Formula & Space group & Case & Method & Remark & Result \\
\hline
YLi$_{2}$O$_{6}$I & R-3, #148 & (11-20) face, 10.3 Å film & SG4 & - & ionisation energy 6.43 eV \\
NaCrSe2 & R3m & (11-20) surface, 3.7 Å film & GGA-PBEsol & - & magnetic moment per atom 0.75 Bohr magnetons per atom \\
PtRh$_{2}$ & I4/mmm, #139 & neutral Pt antisite on the Rh site, 27-atom cell & r2SCAN+SOC & - & density of states within about 0.4 eV of the Fermi energy 1.459 states/eV per atom \\
ScSbSe$_{2}$Te & - & As atom occupying a Te lattice site (next to 3 Sb) in a sheet, 1 in 6 & GGA-PBEsol & doubtful & E$_{vac}$ − E$_{F}$ 5.04 eV \\
PtGaSi & P4/nmm & - & MVS & - & density of states within about 0.2 eV of the Fermi energy 0.325 states/eV per atom \\
ordered Ag$_{8}$Si$_{0.5}$Ge$_{0.5}$ & C2/m, #12 & - & optB88-vdW & doubtful: it includes the strain energy of another functional's geometry & ΔH$_{f}$ 0.07 eV per atom \\
PtCu & I41/amd & neutral Cu vacancy, 32-atom cell & GGA-PBEsol & - & density of states within about 0.4 eV of the Fermi energy 0.913 states/eV per atom \\
HfTiN & P3m1 & (11-20) surface, 15.5 Å film & GGA-PBEsol & - & density of states within about 0.2 eV of the Fermi energy 0.828 states/eV per atom \\
CuAgGeSe$_{3}$ & Cc, #9 & (010) face, 18.1 Å film & HSE & - & conduction band minimum below the vacuum level 4.71 eV \\
CdFrCl$_{3}$ & Pm-3m, #221 & neutral Cd vacancy defect, 40-atom cell & GGA-PBEsol & doubtful: the moment doesn't fit the electron count, so bands are partly filled on this k-mesh & total magnetization of the cell 0.746 Bohr magnetons; highest spin magnetic moment among all atomic sites 0.053 Bohr magnetons \\
Ni$_{6}$MnSb & P-6m2, #187 & Mg atom occupying a Mn lattice site, 16.7% Mg & GGA-PBEsol & not the ground state & density of states within about 0.4 eV of the Fermi energy 1.117 states/eV per atom; spin polarization around the Fermi energy 6.12 %; total magnetization of the cell 22.94 Bohr magnetons; highest spin magnetic moment among all atomic sites 3.380 Bohr magnetons \\
GaNiFe$_{2}$ & F-43m, #216 & - & optB86b-vdW & - & density of states within about 0.4 eV of the Fermi energy 0.701 states/eV per atom; spin polarization around the Fermi energy -26.10 %; highest spin magnetic moment among all atomic sites 2.560 Bohr magnetons \\
GaPt$_{2}$Y & - & film, in (10-10) orientation,, about 11 Å thick (on the ordered crystal's own axes), with Au for the outermost Pt & r²SCAN & - & E$_{vac}$ − E$_{F}$ 3.64 eV \\
Sn$_{3}$CuAu$_{2}$ & P6$_{3}$22, #182 & (11-20) face, 11.1 Å film & vdW-DF3-opt2 & - & density of states within about 0.2 eV of the Fermi energy 0.509 states/eV per atom \\
LaRuSn & - & (001) film, about 10 Å thick (on the ordered crystal's own axes), with Ce for the outermost La & r²SCAN & - & E$_{vac}$ − E$_{F}$ 2.87 eV \\
SnW$_{2}$S$_{4}$Se$_{2}$ & - & isolated sheet & HSEsol & - & theoretical band-gap energy 0.92 eV \\